Simulation summary

LaSeO3F in P2_1/m, (001) slab, film thickness 20.1 Å | r2SCAN | surface energy 0.59 J/m²
Ta2Co intermetallic in I4/mcm, (100) slab, film thickness 9.1 Å | SG4 (remark: doubtful: it includes the strain energy of another functional's geometry) | surface energy 3.32 J/m²
TaIr4Al5 intermetallic in P4/mmm, (101) slab, film thickness 8.7 Å | HSE06 (remark: doubtful: it includes the strain energy of another functional's geometry) | surface energy 2.88 J/m²
Ti3Ru2Pt intermetallic in P4/mmm, (101) slab, film thickness 5.9 Å | LDA (remark: doubtful: it includes the strain energy of another functional's geometry) | surface energy 2.97 J/m²
silver tin selenide AgSn2Se3 in Immm, (010) slab, film thickness 8.6 Å | PET-OMat-S (machine-learned potential) | surface energy 0.20 J/m²
lanthanum yttrium selenide La4YSe5 in I4/m, (001) slab, film thickness 11.9 Å | r2SCAN | surface energy 0.54 J/m²
HfSnO4 in P2/c, (001) surface, 10.5 Å film | r2SCAN | surface energy 1.70 J/m²
NiCuAl intermetallic in Cmcm, (001) slab, film thickness 9.5 Å | HSE06 (remark: doubtful: it includes the strain energy of another functional's geometry) | surface energy 1.94 J/m²
SrIn5 intermetallic in P6/mmm, (11-20) slab, film thickness 10.3 Å | r2SCAN | surface energy 0.53 J/m²
PtAgO2 in P2/m, (001) surface, 14.0 Å film | MACE-MPA-0 (machine-learned potential) | surface energy 0.29 J/m²
KAuCdS2 in P2/c, (010) surface, 10.7 Å film | SCAN+rVV10 (remark: doubtful: it includes the strain energy of another functional's geometry) | surface energy 0.57 J/m²
Fe4Pt2Pd3 intermetallic in C2/m, (001) slab, film thickness 15.3 Å | r2SCAN | surface energy 1.92 J/m²
FeCo4Ni8 intermetallic in C2/m, (100) slab, film thickness 3.9 Å | r2SCAN | surface energy 2.71 J/m²
V2Ru2Ga intermetallic in Cmcm, (010) slab, film thickness 10.6 Å | MS-PBEl (remark: doubtful: it includes the strain energy of another functional's geometry) | surface energy 3.32 J/m²
CaRhBi intermetallic in Pnma, (010) slab, film thickness 7.0 Å | HSE06 (remark: doubtful: it includes the strain energy of another functional's geometry) | surface energy 0.91 J/m²
V5MoMn4 intermetallic in P4/mmm, (101) slab, film thickness 11.3 Å | r2SCAN | surface energy 3.56 J/m²